Sr<sub>4</sub>InAu<sub>3</sub>N<sub>4</sub> (space group I4mm) by SevenNet-0 (machine-learned potential) (remark: doubtful: the cell and its end members may not have kept one structure) → alloy formation enthalpy from the P4/nmm parent compounds SrInN and SrAuN -44.62 meV/atom